Ca2Ag2Zn15 (R-3m); DFT (r2SCAN) (remark: metallic, and in good metals electrons carry most of the heat); K/μ 1.88; speed of sound (longitudinal) 4.48 km s⁻¹; S-wave velocity VS 2.50 km s⁻¹; vm 2.78 km s⁻¹; Debye temperature (ΘD) 328 K; theoretical minimum κL 0.83 W/m-K
monoclinic Lu2O3 (C2/m); hybrid DFT (HSE06); calculated Eg^dir 5.74 eV; calculated energy gap including spin-orbit interaction 5.69 eV; calculated smallest same-k valence-to-conduction gap with SOC 5.71 eV; vs measured: Lu2O3 (cubic, Ia-3): band gap 5.8 eV